First-principles data

## B2 FeRh in Pm-3m
r²SCAN results
depth of absorption at 30.4 nm by TDDFT: 13.6 nm
depth of absorption at 58.4 nm by TDDFT: 6.1 nm
reflectance at 30.4 nm by TDDFT: 1.51 %
reflectance at 58.4 nm by TDDFT: 14.5 %

## Mo2GaC MAX phase
DFT-LDA results
depth of absorption at 30.4 nm by TDDFT: 9.8 nm
depth of absorption at 58.4 nm by TDDFT: 8.5 nm
reflectance at 30.4 nm by TDDFT: 1.51 %
reflectance at 58.4 nm by TDDFT: 18.1 %

## anti-NiAs-type RhB
r²SCAN results
depth of absorption at 30.4 nm by TDDFT: 12.9 nm
depth of absorption at 58.4 nm by TDDFT: 5.7 nm
reflectance at 30.4 nm by TDDFT: 1.82 %
reflectance at 58.4 nm by TDDFT: 26.7 %

## Ta3Mo2Rh3Si4 in Pm
DFT-LDA results
depth of absorption at 30.4 nm by TDDFT: 9.5 nm
depth of absorption at 58.4 nm by TDDFT: 8.6 nm
reflectance at 30.4 nm by TDDFT: 1.74 %
reflectance at 58.4 nm by TDDFT: 29.6 %